The reaction Si-H* + SiHCl3 → Si-Cl* + SiH2Cl2 (ligand's swap with surface hydrogen) on H-terminated Si(100)-(2×1) with one H per dimer atom (in-plane supercell area of 1.18 nm²) was studied in r2SCAN+rVV10, where its length of the new Si-Cl bond in the product equals 2.08 Å.